Calculated properties

cubic Y₂O₃, F_O center, charge 0, spin 1/2, about C1 symmetry, nucleus: Y with 6 O at 2.28 to 2.34 Å, 3.71 Å from the atom with the most spin / PBEsol on HSE06 geometries (remark: hardly checked against measurements for such a metal; this charge is never the stable one; the orbital term is left out, and may be large; the isotropic part lacks core polarization) / ⁸⁹Y Fermi contact coupling a_iso: -31.9 MHz / Y-89 axial HFCC b (A∥ = a_iso + 2b): -1.30 MHz